Calculated properties

crystal, symmetry, system, theory, E_vac − EF [eV], experiment
Pt2CuSn4, "R-3m, no. 166", (10-14)-oriented surface, r²SCAN+rVV10, 4.5, -
NdCu4Ag, "F-43m, no. 216", (110)-oriented surface, DFT (r2SCAN), 3.7, -
CaZrNi2As2, "P-3m1, no. 164", "(01-12)-oriented surface, nonmagnetic calculation", r²SCAN+rVV10, 4.0, -
Hf6CN2, P-31m, (3-1-21) surface, DFT (r2SCAN), 3.5, -
Y3CrC3, "Cmcm, no. 63", (010)-oriented surface, r²SCAN+rVV10, 2.5, -
Heusler YbAu2In, -, (111)-oriented surface, r²SCAN+rVV10, 4.3, -
Ta3Mo, "Immm, no. 71", (114)-oriented surface, DFT (r2SCAN), 4.1, -
LaAg2Cd, "Fm-3m, no. 225", (110)-oriented surface, DFT (r2SCAN), 3.1, -
fcc magnesium, -, (001)-oriented surface, DFT (r2SCAN), 3.7, Mg (P63/mmc): work function = 3.6 eV (value at 0 K)
Zr4GaP, "P4/mcc, no. 124", (112)-oriented surface, r²SCAN+rVV10, 3.5, -
NaCu2S2, "P-3m1, no. 164", (10-12)-oriented surface, DFT (r2SCAN), 5.2, -
SrNi2Si2N, "I4/mmm, no. 139", "(112)-oriented surface, nonmagnetic calculation", DFT (r2SCAN), 3.5, -
BiTe, P-3m1, (0001) surface, r²SCAN+D4, 4.6, -
Ti6AlSb, Pm-3, (201) surface, DFT (PBEsol), 4.0, -
LaMg2Si2, "P4/mmm, no. 123", (102)-oriented surface, DFT (r2SCAN), 3.6, -
Ca3Au, "Pnma, no. 62", (021)-oriented surface, DFT (r2SCAN), 2.9, -
Pt3CuAl, "Cmcm, no. 63", (010)-oriented surface, DFT (r2SCAN), 5.5, -
Co3Ga2, "P4/mmm, no. 123", (110)-oriented surface, DFT (r2SCAN), 4.8, -
Zr8ON2, "C2/m, no. 12", (001)-oriented surface, DFT (r2SCAN), 3.8, -
PrPdSb, "P63/mmc, no. 194", (10-13)-oriented surface, DFT (r2SCAN), 3.0, -
ThRu3B2, "P6/mmm, no. 191", (30-31)-oriented surface, DFT (r2SCAN), 3.8, -
LaGaTe2, "Pmc21, no. 26", (120)-oriented surface, r²SCAN+rVV10, 4.7, -
Y2GaSi, P21/m, (10-1) surface, DFT (r2SCAN), 2.5, -
Y3Pd2In3, "P-62m, no. 189", (10-10)-oriented surface, DFT (r2SCAN), 3.8, -